## ordered Cs0.5Na0.5MgSb0.25As0.75 (#107), -3.6% equibiaxial strain in (001)
r2SCAN meta-GGA results
frequency of the lowest Γ-point optical mode (negative values denote imaginary frequencies): 53.49 cm⁻¹
direction-averaged optical dielectric constant: 6.269
direction-averaged n(0): 2.504